Q: What does r²SCAN+rVV10 give for TiSiAs (Pnma)?
A: The mean atomic volume is 15.7 Å³ per atom.

Task: estimate the r²SCAN+rVV10 result for Ca4SbPO (I4mm).
Answer: mean atomic volume 23.6 Å³ per atom

Task: estimate the r²SCAN+U+rVV10 result for MnCl2 (Pbcn).
Answer: mean atomic volume 21.8 Å³ per atom

Task: estimate the GGA-PBE result for CaZrGeO5 (C2/c).
Answer: mean atomic volume 13.8 Å³ per atom

Q: What does r2SCAN meta-GGA give for LuScNi2P2 (P-3m1)?
A: The mean atomic volume is 15.3 Å³ per atom.

Q: What does r²SCAN+rVV10 give for NbSi2N4 (P-3m1)?
A: The mean atomic volume is 10.6 Å³ per atom.

Q: What does r2SCAN meta-GGA give for K2Ba2OTe2 (I4/mmm)?
A: The mean atomic volume is 34.1 Å³ per atom.

Task: estimate the r2SCAN meta-GGA result for Hf4CoP (P6222).
Answer: mean atomic volume 17.8 Å³ per atom